Calculated properties

HSE06-D3//r²SCAN+rVV10 run on SiH₂Cl₂ adsorbate on a bare α-Al₂O₃(0001) slab, coverage 0.73 per nm², reacted: split into SiH2 (on O) and 2 × Cl (on Al), 2 Si-Cl bonds opened (remark: not checked against measurements; other products may be lower) finished: reactive adsorption energy from the gas (negative if exothermic) = -3.34 eV